Simulation summary

Within DFT-r2SCAN, InCa2NaCl6 [#146] is found to have a hole conductivity effective mass (directional harmonic mean) of 3.158 m0.
NaAlP2Se3S3 [P1] was studied in r2SCAN+D3(BJ), where its volume per atom equals 22.4 Å^3/atom.
SnBa2S3 [#164] was studied in mBJ, where its conduction-band effective mass equals 0.54 m0.
NiGa2S4 [C2/m] (-4.5% uniaxial strain along [010], other dimensions held) was studied in r2SCAN+rVV10, where its net magnetic moment μ equals 0.00 μ_B/atom.